Calculated properties

At the r2SCAN level, Fe5Si2B (I4/mcm) shows a largest atomic moment of 2.36 μB, a magnetisation of 0.00 T, a size of the spin polarisation at Fermi level of 0.00 % and a lead of parallel spins over the best other order of -5 meV per magnetic atom. According to r2SCAN, FeNiP (P-62m) has a largest atomic moment of 2.63 μB, a magnetisation of 0.00 T, a size of the spin polarisation at Fermi level of 0.00 % and a lead of parallel spins over the best other order of -65 meV per magnetic atom. According to r2SCAN, BaFe2P2 (I4/mmm) has a largest atomic moment of 2.55 μB, a magnetisation of 0.00 T, a size of the spin polarisation at Fermi level of 0.00 % and a lead of parallel spins over the best other order of -205 meV per magnetic atom. At the HSE06 level, Sr4V4O11 (C2/c) shows a largest atomic moment of 1.48 μB, a magnetisation of 0.00 T and a lead of parallel spins over the best other order of -5 meV per magnetic atom.